Computed values

At the r²SCAN+D3(BJ) level, Al1 As6 Ga6 In1 Sb2 (Pm) (remark: doubtful: it includes the strain energy of another functional's geometry) shows an energy of mixing from Ga3AlAs3Sb and Ga3InAs3Sb in the R3m structure of -2.199 meV/atom.